Computed values

Compound	Case	Method	Remark	Adsorption energy relative to that on the clean surface (positive = destabilized) [eV]
Cu(hfac)(vtms) adsorbed on Al-terminated θ-CuAl2(001) precovered with 5.5 C2H5 per nm²	1.83 nm² cell, hfac: hexafluoroacetylacetonate, vtms: vinyltrimethylsilane, SiC5H12	r²SCAN+rVV10//rev-vdW-DF2	the same calculation in rev-vdW-DF2 missed its lab check on clean surfaces; the surface itself rearranges; it may split as it lands; it binds differently on the clean surface	2.65